Relaxed structures from a DFT study of the aqueous equilibrium [Co(NO3)2(H2O)3] + NO3⁻ ⇌ [Co(NO3)3(H2O)3]⁻; ligand, in any protonation state: nitrate

They can include metastable forms and fragments. Learned potentials proposed many of the starting structures.

A dissolved species (1 Co, 6 H, 3 N and 12 O atoms, charge -1, quartet), relaxed in B3LYP-D4 in a continuum of water:
22
pbc="F F F"
Co 0.181 0.358 -0.086
O 0.331 -0.886 1.648
N -0.09 -0.71 2.834
O -0.494 0.416 3.194
O -0.083 -1.664 3.617
O 2.546 -1.863 -0.865
N 1.429 -2.221 -1.294
O 0.438 -1.426 -1.23
O 1.266 -3.338 -1.791
O -1.913 -0.075 -0.077
N -2.784 0.006 -0.998
O -3.903 -0.48 -0.805
O -2.506 0.575 -2.075
O -0.231 2.068 1.069
O 0.047 1.433 -1.888
O 2.263 0.675 0.036
H -0.392 1.682 1.963
H -1.055 2.516 0.819
H -0.875 1.24 -2.18
H 0.627 1.089 -2.586
H 2.579 0.803 0.945
H 2.62 -0.198 -0.253

A dissolved species (1 Co, 2 H, 3 N and 10 O atoms, charge -1, quartet), relaxed in B3LYP-D4 in a continuum of water:
16
pbc="F F F"
Co 0.088 0.009 -0.011
O -0.962 0.622 1.915
N -2.044 0.144 1.482
O -1.98 -0.384 0.325
O -3.087 0.177 2.118
O -0.015 -2.222 -0.803
N 0.669 -1.856 -1.79
O 0.976 -0.617 -1.825
O 1.027 -2.623 -2.673
O -0.734 1.734 -1.311
N 0.152 2.495 -0.843
O 0.928 1.972 0.023
O 0.272 3.662 -1.186
O 1.558 -0.811 1.21
H 1.539 -0.522 2.137
H 1.611 -1.78 1.233

A dissolved species (1 Co, 4 H, 3 N and 11 O atoms, charge -1, quartet), relaxed in B3LYP-D4 in a continuum of water:
19
pbc="F F F"
Co -0.161 -0.248 -0.072
O -2.333 0.089 -0.308
N -2.443 -0.726 -1.271
O -1.377 -1.318 -1.609
O -3.509 -0.928 -1.836
O -0.148 1.647 0.952
N 0.742 2.557 0.939
O 1.846 2.339 0.398
O 0.492 3.644 1.468
O 0.141 -2.532 0.512
N -0.322 -2.277 1.651
O -0.671 -1.071 1.855
O -0.435 -3.129 2.526
O 0.278 0.895 -1.855
O 1.95 -0.378 0.069
H 0.343 0.365 -2.665
H 1.108 1.397 -1.805
H 2.217 0.555 0.221
H 2.279 -0.882 0.83

A dissolved species (1 Co, 6 H, 3 N and 12 O atoms, charge -1, quartet), relaxed in B3LYP-D4 in a continuum of water:
22
pbc="F F F"
Co -0.252 -0.028 0.233
O -0.09 -0.135 -1.901
N -0.475 -1.096 -2.639
O -1.155 -2.02 -2.144
O -0.167 -1.092 -3.835
O 2.846 -1.044 -0.311
N 2.802 0.186 -0.113
O 1.732 0.722 0.325
O 3.783 0.904 -0.322
O -0.891 1.975 -0.084
N -0.786 2.993 0.671
O -0.94 4.115 0.182
O -0.54 2.847 1.886
O -2.274 -0.642 0.049
O -0.396 0.179 2.325
O 0.412 -2.027 0.394
H -2.266 -1.345 -0.63
H -2.665 -1.035 0.846
H 0.407 -0.104 2.792
H -0.441 1.158 2.433
H -0.003 -2.569 -0.299
H 1.36 -1.943 0.143

A dissolved species (1 Co, 2 H, 3 N and 10 O atoms, charge -1, quartet), relaxed in B3LYP-D4 in a continuum of water:
16
pbc="F F F"
Co -0.024 0.084 -0.008
O -0.488 -0.061 2.298
N -1.624 0.42 2.064
O -1.879 0.668 0.838
O -2.448 0.642 2.94
O 1.967 -0.629 -0.841
N 1.8 -1.755 -0.3
O 0.726 -1.88 0.372
O 2.605 -2.668 -0.404
O -0.39 0.819 -1.981
N -1.167 -0.118 -2.36
O -1.37 -1.031 -1.519
O -1.674 -0.116 -3.473
O 0.991 1.794 0.601
H 1.872 1.922 0.212
H 1.103 1.911 1.559

A dissolved species (1 Co, 6 H, 3 N and 12 O atoms, charge -1, quartet), relaxed in B3LYP-D4 in a continuum of water:
22
pbc="F F F"
Co -0.328 0.326 0.035
O -1.073 -0.12 -1.902
N -1.558 -1.208 -2.351
O -1.648 -1.358 -3.573
O -1.942 -2.094 -1.561
O 2.443 2.083 0.499
N 2.028 2.188 -0.673
O 0.872 1.752 -0.981
O 2.715 2.72 -1.55
O 1.24 -1.113 -0.251
N 1.652 -1.95 0.612
O 2.603 -2.685 0.325
O 1.092 -2.015 1.726
O 0.47 0.875 1.911
O -1.531 -1.142 0.954
O -1.838 1.81 0.125
H 0.776 0.066 2.357
H 1.284 1.362 1.645
H -0.91 -1.705 1.454
H -1.823 -1.681 0.183
H -1.777 2.415 0.882
H -2.748 1.472 0.135

A dissolved species (1 Co, 4 H, 3 N and 11 O atoms, charge -1, quartet), relaxed in B3LYP-D4 in a continuum of water:
19
pbc="F F F"
Co -0.139 0.279 0.173
O -2.054 -0.598 0.274
N -2.505 -1.591 -0.386
O -1.926 -1.958 -1.428
O -3.517 -2.164 0.022
O 1.684 1.34 0.18
N 2.855 0.89 -0.052
O 3.07 -0.338 0.004
O 3.755 1.688 -0.32
O -1.211 2.181 0.128
N -1.16 2.314 1.388
O -0.572 1.377 2.01
O -1.642 3.276 1.963
O 0.755 -1.468 0.886
O 0.079 -0.172 -1.852
H 0.471 -2.28 0.435
H 1.702 -1.336 0.649
H 0.941 -0.553 -2.088
H -0.586 -0.887 -1.986

A dissolved species (1 Co, 6 H, 3 N and 12 O atoms, charge -1, quartet), relaxed in B3LYP-D4 in a continuum of water:
22
pbc="F F F"
Co -0.316 -0.136 -0.03
O 1.163 0.465 -1.429
N 1.835 1.548 -1.464
O 1.42 2.557 -0.859
O 2.885 1.575 -2.11
O 1.122 0.07 1.548
N 0.919 0.593 2.689
O 1.885 0.807 3.429
O -0.245 0.878 3.04
O 0.435 -2.111 -0.239
N 0.489 -2.853 -1.272
O -0.217 -2.59 -2.267
O 1.238 -3.833 -1.262
O -0.948 1.858 0.28
O -1.671 -0.397 -1.623
O -1.699 -0.875 1.399
H -0.177 2.368 -0.063
H -0.998 2.053 1.231
H -1.311 -1.2 -2.068
H -1.62 0.316 -2.281
H -1.554 -0.32 2.191
H -2.635 -0.771 1.161

A dissolved species with 12 outer waters (1 Co, 30 H, 3 N and 24 O atoms, charge -1, quartet), relaxed in B3LYP-D4 in a continuum of water:
58
pbc="F F F"
Co -0.774 -0.14 0.228
O 0.02 -0.204 -1.778
N -0.536 -0.19 -2.907
O -1.777 -0.092 -3.006
O 0.171 -0.286 -3.926
O 2.358 -1.157 0.983
N 2.241 0.084 1.105
O 1.136 0.644 0.879
O 3.211 0.777 1.445
O -1.118 1.964 -0.191
N -1.444 2.89 0.612
O -1.301 4.066 0.262
O -1.91 2.604 1.737
O -2.721 -0.506 -0.448
O -1.379 -0.052 2.232
O -0.172 -2.106 0.446
H -2.657 -0.4 -1.419
H -2.998 -1.45 -0.285
H -0.612 -0.157 2.86
H -1.711 0.864 2.335
H -0.272 -2.667 -0.38
H 0.786 -2.045 0.638
O 1.079 4.92 1.958
H 0.325 4.937 1.344
H 0.781 4.312 2.675
O -3.408 -3.017 0.209
H -2.68 -3.602 -0.049
H -3.277 -2.852 1.177
O -2.706 -2.854 -3.189
H -2.679 -3.208 -4.091
H -2.555 -1.897 -3.295
O 3.488 -1.488 -1.719
H 3.151 -1.485 -0.806
H 3.261 -0.594 -2.079
O 2.955 3.492 0.526
H 2.315 3.997 1.084
H 3.033 2.615 0.951
O -0.445 -3.604 -1.725
H 0.318 -3.358 -2.303
H -1.245 -3.356 -2.243
O 1.669 -2.806 -3.324
H 2.342 -2.404 -2.72
H 1.261 -2.034 -3.752
O 1.409 2.82 -1.641
H 1.962 3.08 -0.863
H 0.581 2.484 -1.253
O 0.731 -0.438 3.84
H 0.511 -0.53 4.78
H 1.146 -1.282 3.6
O 2.742 0.835 -3.013
H 1.994 0.406 -3.47
H 2.301 1.541 -2.478
O -3.069 -2.206 2.797
H -2.486 -1.428 2.642
H -2.554 -2.793 3.371
O 0.117 3.067 3.789
H -0.663 2.847 3.246
H -0.25 3.445 4.603

A dissolved species with 12 outer waters (1 Co, 30 H, 3 N and 24 O atoms, charge -1, quartet), relaxed in B3LYP-D4 in a continuum of water:
58
pbc="F F F"
Co -0.728 -0.201 0.579
O -1.3 0.408 -1.403
N -1.916 -0.239 -2.304
O -2.548 -1.27 -2.009
O -1.871 0.177 -3.469
O 2.58 0.006 -0.248
N 2.076 1.13 -0.026
O 0.876 1.234 0.333
O 2.754 2.164 -0.153
O -1.81 1.539 1.202
N -1.292 2.498 1.851
O -1.497 3.658 1.474
O -0.592 2.259 2.856
O -2.481 -1.313 0.79
O -0.101 -0.494 2.57
O 0.454 -1.742 -0.151
H -2.684 -1.702 -0.082
H -2.324 -2.041 1.454
H 0.878 -0.702 2.624
H -0.215 0.386 2.982
H 0.317 -2.116 -1.076
H 1.349 -1.338 -0.18
O 2.208 -0.667 -3.197
H 1.68 0.121 -3.486
H 2.466 -0.465 -2.282
O -1.449 3.302 -1.44
H -1.458 2.325 -1.456
H -1.576 3.527 -0.5
O 3.504 1.244 3.746
H 3.043 2.008 3.317
H 4.447 1.387 3.574
O 0.501 -2.736 -2.575
H 1.061 -2.015 -2.954
H -0.282 -2.839 -3.16
O 0.697 1.458 -4.009
H 0.876 2.209 -3.393
H -0.213 1.169 -3.808
O -1.853 -3.117 -4.056
H -2.177 -4.018 -3.9
H -2.352 -2.557 -3.429
O 2.501 -1.028 2.632
H 2.911 -0.215 3.028
H 2.747 -0.991 1.693
O 1.154 3.576 -2.266
H 1.73 3.284 -1.538
H 0.239 3.558 -1.89
O 2.118 3.297 2.546
H 2.279 3.169 1.594
H 1.187 3.029 2.675
O 0.384 -4.057 1.402
H 0.5 -3.244 0.861
H 1.187 -4.116 1.942
O -1.68 -2.871 2.805
H -0.983 -3.421 2.372
H -1.186 -2.064 3.055
O -4.733 0.212 1.557
H -3.951 -0.32 1.297
H -5.452 -0.433 1.628

A dissolved species with 12 outer waters (1 Co, 26 H, 3 N and 22 O atoms, charge -1, quartet), relaxed in B3LYP-D4 in a continuum of water:
52
pbc="F F F"
Co 0.656 0.315 -0.516
O -0.275 1.757 1.223
N -1.342 1.142 1.016
O -1.331 0.288 0.071
O -2.362 1.334 1.674
O 0.529 -1.153 -1.941
N 1.404 -1.252 -2.878
O 2.394 -0.508 -2.849
O 1.219 -2.084 -3.764
O 0.097 1.768 -2.23
N 1.111 2.453 -1.939
O 1.816 1.99 -0.972
O 1.42 3.476 -2.518
O 1.58 -0.741 0.92
H 1.983 -0.208 1.676
H 0.987 -1.451 1.312
O 3.989 -1.157 -0.466
H 3.16 -1.202 0.057
H 3.674 -0.923 -1.357
O -2.725 2.328 -1.901
H -1.763 2.245 -2.04
H -3.03 2.9 -2.621
O 4.815 1.144 0.821
H 4.582 0.344 0.288
H 4.507 1.892 0.287
O 2.855 0.661 2.737
H 2.384 1.506 2.931
H 3.596 0.914 2.135
O -2.101 -2.24 -2.147
H -2.713 -1.463 -2.132
H -1.201 -1.861 -2.187
O -3.262 -5.363 1.09
H -3.858 -5.634 0.376
H -2.984 -4.446 0.85
O -2.401 -2.815 0.513
H -3.059 -2.124 0.754
H -2.253 -2.672 -0.458
O -3.941 -0.196 -1.873
H -3.512 0.69 -1.9
H -4.133 -0.35 -0.924
O -0.077 -2.545 1.906
H -0.917 -2.632 1.381
H 0.287 -3.441 1.957
O 2.746 4.054 0.826
H 2.548 3.349 0.179
H 3.712 4.065 0.897
O 1.497 3.061 3.092
H 1.95 3.488 2.326
H 0.655 2.751 2.715
O -4.2 -0.719 0.908
H -3.691 0.029 1.282
H -5.023 -0.764 1.416

A dissolved species with 12 outer waters (1 Co, 26 H, 3 N and 22 O atoms, charge -1, quartet), relaxed in B3LYP-D4 in a continuum of water:
52
pbc="F F F"
Co -1.613 0.546 -0.823
O -2.566 1.602 1.424
N -3.626 1.497 0.779
O -3.545 1.002 -0.405
O -4.717 1.834 1.219
O -2.661 -1.646 -1.873
N -2.091 -1.196 -2.885
O -1.488 -0.064 -2.762
O -2.074 -1.774 -3.962
O -1.643 2.955 -1.976
N -0.559 3.026 -1.383
O -0.189 1.996 -0.7
O 0.165 4.019 -1.412
O -0.785 -0.826 0.373
H -0.288 -0.429 1.158
H -1.465 -1.442 0.777
O 3.038 -0.36 1.753
H 3.812 -0.371 2.336
H 3.191 -1.064 1.064
O 3.592 0.072 -2.092
H 2.773 -0.194 -2.574
H 3.286 0.731 -1.43
O -0.068 2.817 2.584
H -0.891 2.812 2.07
H 0.572 3.344 2.046
O 1.808 4.172 1.055
H 2.281 3.359 0.765
H 1.273 4.391 0.27
O -1.45 -4.266 -1.425
H -1.52 -4.8 -2.232
H -2.049 -3.511 -1.576
O 3.376 -2.07 -0.309
H 2.481 -2.394 -0.554
H 3.556 -1.364 -0.975
O 0.454 0.14 2.468
H 1.41 -0.053 2.324
H 0.362 1.126 2.501
O -2.628 -2.242 1.64
H -2.369 -3.137 1.907
H -2.52 -1.684 2.45
O 2.608 1.729 -0.033
H 2.747 1.046 0.663
H 1.656 1.696 -0.249
O 0.75 -2.571 -1.122
H 0.095 -3.285 -1.29
H 0.254 -1.927 -0.566
O -2.075 -0.393 3.603
H -1.122 -0.322 3.381
H -2.463 0.368 3.137
O 1.308 -0.947 -3.276
H 1.09 -1.581 -2.548
H 0.528 -0.369 -3.316
